DFT results

* Ag9InGeBi in No. 156: PET-OMAD-S (machine-learned potential) volume 18 Å³ per atom
* iron(II) iodide, two-dimensional crystal: WC density of states within about 0.2 eV of the Fermi level 1.173 states/eV per atom, spin polarisation near the Fermi level -99.99 %, largest spin moment on one atom 3.456 μB
* hafnium tin sulfide (HfSn3S8) in No. 12: r2SCAN+D3(BJ) calculated smallest direct gap 1.449 eV
* gallium aluminum antimonide (GaAl4Sb5) in No. 44, biaxially strained by +1.5% in the (100) plane: WC calculated smallest direct gap 0.806 eV [expt.: Al0.8Ga0.2Sb (alloy, F-43m): band gap = 1.49 eV (300 K, cast ingot, p-type 8.6e17 to 2.8e18 cm-3, optical)]
* TaOCl3 in No. 136, at a pressure of 1.5 GPa: r2SCAN+D3(BJ) mean electron mass 1.04 electron masses
* potassium sodium palladium hydride (KNaPdH4) in No. 119: LDA calculated smallest direct gap 2.142 eV
* Ni3Cu5 in P2/m: revTPSS (remark: doubtful) density of states within about 0.2 eV of the Fermi level 0.843 states/eV per atom
* InGaZnO4 in R3m, -3.6% uniaxial strain along [0001], other dimensions held: BLYP mean electron mass 0.18 electron masses [expt.: unstrained InGaZnO4 (amorphous): electron mass = 0.34 m_e]
* titanium tantalum silicide (TiTaSi4) in No. 22: PBEsol volume 14 Å³ per atom
* zirconium titanium silicide (ZrTiSi2) in No. 26, -1% uniaxial strain parallel to [100]: LDA longest distance from Zr to its first shell of neighbours 2.853 Å, mean transverse strain 0.304 %
* cadmium fluoride, two-dimensional crystal: PW91 (remark: doubtful) hole mass (harmonic mean over directions) 2.093 m_e
* BaSrTiZrO6 in F-43m, -0.8% biaxial strain in the (001) plane: PBEsol mean electron mass 0.58 electron masses
* cadmium gold aluminum oxide (CdAuAlO4) in No. 160: SevenNet-l3i5 (machine-learned potential) lowest optical phonon at the zone centre (negative if imaginary) -190.3 cm⁻¹
* γ-Nb4N3 in No. 139, biaxially strained by +1% in the (001) plane: PBEsol lattice constant a 4.403 Å, lattice constant c 8.541 Å, density 8.295 g/cm³, mean distance to the nearest neighbour 2.148 Å, shortest distance from Nb to its first shell of neighbours 2.135 Å, longest distance from Nb to its first shell of neighbours 2.202 Å [expt.: unstrained Nb4N3 (γ, I4/mmm): a = 4.386, c = 8.683 Å; unstrained NbN0.75 (alloy, γ, I4/mmm): density = 8.32 g/cm³ (pycnometric)]
* Ge2SiC in No. 156, at a pressure of 4 GPa: LDA calculated band gap 0.0 eV
* Cu3Au-type Pt3Sn, biaxially strained by -2.25% in the (110) plane: PBEsol density of states within about 0.2 eV of the Fermi level 0.304 states/eV per atom, mean Fermi velocity 3.181 10⁵ m/s, energy relative to the unstrained cell 14.71 meV/atom, mean in-plane stress, positive in tension -6.320 GPa